Simulation summary

formula	symmetry	theory	formation enthalpy [eV per atom]
tetragonal perovskite TaRbO3	-	DFT (LDA)	-2.95
Zr3SiO8	P2/m, monoclinic	DFT (r2SCAN)	-3.41